First-principles data

At the HSE06 level, an adatom of W on free-standing monolayer WS2 (2H) under 2% biaxial compression (remark: the same atoms are lower as another defect; not checked against measurements) shows a binding energy of the free neutral atom to the sheet (positive if bound) of 0.70 eV.

At the HSE06 level, a defect pair of an interstitial H atom and a N-for-S substitution in 2H-MoS₂ (2H polytype, at the measured lattice, charge 0, C3v symmetry, local vibrational mode: the 3rd highest of 5) shows a harmonic vibrational wavenumber of 623 1/cm.

According to scalar-relativistic ωB97M-V, an isolated pair of neutral Kr and Rh atoms (lowest electronic state found, relative to the separate atoms) (remark: not checked against measurements) has an energy relative to the separated atoms at R = 1.3 Å of 48.45 eV, an energy relative to the separated atoms at R = 1.4 Å of 31.40 eV, an energy relative to the separated atoms at R = 1.5 Å of 20.35 eV, an energy relative to the separated atoms at R = 1.6 Å of 13.12 eV, an energy relative to the separated atoms at R = 1.8 Å of 4.988 eV and an energy relative to the separated atoms at R = 2 Å of 1.512 eV.

According to r2SCAN, decohesion at a (101̄0) layer of boron atoms substituting for aluminum in AlN in No. 186 (B4 structure, planar density of boron atoms 1.62/nm², equivalent to 1 in 4 primitive cells of the plane, zero net cell charge, atomic layers 1.79 Å apart at the cleavage plane, each half ending in Al and N) has a normal traction T_n at rigid opening δ = 0.25 Å of 38.2 GPa, a normal traction T_n at rigid opening δ = 0.45 Å of 44.5 GPa, a normal traction T_n at rigid opening δ = 0.65 Å of 42.1 GPa, a normal traction T_n at rigid opening δ = 0.9 Å of 34.7 GPa, a normal traction T_n at rigid opening δ = 1.4 Å of 19.0 GPa and a normal traction T_n at rigid opening δ = 2.2 Å of 5.95 GPa.

According to HSE06 on r²SCAN geometries, an O atom (bonded to 1 In, 1 Ga and 2 Zn at 1.88 to 2.23 Å) in amorphous InGaZnO₄ (quenched structure 3, no defects) (remark: such values missed their lab check; a learned potential made the glass) has a nuclear quadrupole coupling constant C_Q of ¹⁷O of -2.99 MHz.

At the transition-state theory on rev-vdW-DF2//r²SCAN+rVV10 level, H2 adsorbed on amorphous SiO2 with 4.1 OH per nm², carrying the product of O-H* + Mo(NtBu)2(NMe2)2 → O-Mo(NtBu)2(NMe2)* + HNMe2 (1.45 nm² cell, gas at 10 Pa) (remark: not checked against measurements; one patch of a glass that a learned potential made; the slab has a lower form) shows a log10(equilibrium coverage) of the molecularly adsorbed species at 250 °C, as a fraction of sites and with reactions neglected of -7.5.

At the r²SCAN+rVV10 level, the reaction CoCp2 → Co(C5H5)* + C5H5* (CoCp2 = bis(cyclopentadienyl)cobalt) on bare Cu(111) (0.88 nm² cell) (remark: an unconfirmed saddle) shows a lower bound for the imaginary normal-mode frequency of the first-order saddle point of 31 1/cm.

At the BEEF-vdW on rescaled rev-vdW-DF2 geometries level, one phosphorus atom replacing a host atom in the outermost atomic plane of the stepped (211) face of rhodium (remark: the same calculation in rev-vdW-DF2 missed its lab check on pure metals) shows a substitution energy of P for Rh (P referenced to gas-phase PH₃ minus 3/2 H₂, Rh to solid Rh) of -2.33 eV and a segregation energy E_seg with respect to the same type of site at a depth of 4.5 Å (negative if this site is favoured) of -2.09 eV.

At the RPBE level, a regular Al-O bond near the interface of Al2O3 on GaN(0001) (1.6 Å into the amorphous Al2O3 from interface 1, the Ga face, (0001), of GaN against Al2O3, total charge 0, reaction: Al-O + H2O → Al-OH + H-O) (remark: one path at one site in one model; the bonds that change differ from those named; a higher saddle may be missing; more than one step, with one saddle converged; not checked against measurements) shows a saddle-point energy relative to the neutral site and H₂O at infinite separation of 2.29 eV.

At the rev-vdW-DF2 level, CCCC* → 2 C2* on Al-terminated RuAl(100) shows a C–C distance at the transition state (breaking bond) of 1.91 angstrom, a ν‡ (magnitude of the imaginary frequency, fixed slab) of 403 1/cm, a q_Bader(ads) at the TS of -3.70 e and a ΔE_ZPE‡ for the forward reaction of -0.04 eV.

At the r²SCAN+rVV10//rev-vdW-DF2 level, the reaction SiH2I2* → SiH2I* + I* on Ni-terminated δ-Ni2Si(100) (axes b < a < c) (remark: the same calculation in rev-vdW-DF2 missed its lab check; it probably has a faster way to split) shows a transition-state energy referenced to the vapour-phase reactant of -2.51 eV.

According to RPBE//r²SCAN+rVV10, the reaction Zr(NMe2)2* + F* + HNMe2(g) → Zr(NMe2)3* + HF(g) at a top Zr atom (originally bonded to already come out onto the surface, 6.4 Å from its site, and has 6 F) on fluorinated m-ZrO₂(1̄11) with 18.0 F/nm² (1.33 nm² supercell with the surface rebuilt) (remark: not checked against measurements; includes a rearrangement of the surface; the surface has many rebuilt forms, and lower ones may exist; the surface is metastable, as it has a lower form) has a reaction energy for uptake of the ligand of 1.13 eV.